According to DFT-PBEsol, InTl₂GaSe₄ (space group P2/m) has a crystal density of 7.526 g cm⁻³, an average nearest-neighbor distance of 2.798 angstrom, a cell length a of 6.810 angstrom, a b of 3.923 angstrom, a unit-cell parameter c of 7.510 angstrom and a β (conventional cell) of 90.28 deg. At the DFT-PBEsol level, LuTaO₄ (space group P2₁) (remark: doubtful) shows a directionally averaged hole effective mass (harmonic mean) of 2.207 m_0.